HfVTi2O8 [Cmmm], +0.8% uniaxial strain along [100]
functional: DFT (PBEsol)
lattice parameter a: 6.590 Å
length of lattice vector b: 6.562 Å
length of lattice vector c: 5.956 Å
density ρ: 5.844 g cm⁻³
⟨d_NN⟩: 1.942 Å
minimum first-shell distance around O: 1.904 Å